Calculated properties

Calculations on mobile electrons in magnesium cadmium telluride (MgCdTe$_{2}$) in Pmc2$_{1}$ with HSE06 + spin-orbit coupling yield a Seebeck coefficient (1e+18 cm⁻³ doping, 600 K) of -347 uV/K, a Seebeck coefficient (1e+19 cm⁻³ doping, 600 K) of -164 uV/K and a Seebeck coefficient (1e+20 cm⁻³ doping, 600 K) of -53 uV/K.